formula	system	functional	remark	O 1s binding energy shift with respect to the pristine bulk [eV]
rutile germania	N substituting for O, charge -1, atom: O with 3 Ge at 1.85 to 1.91 Å, 2.5 Å from the defect	HSE06 ΔSCF on r2SCAN geometries	such values missed their lab check	-0.76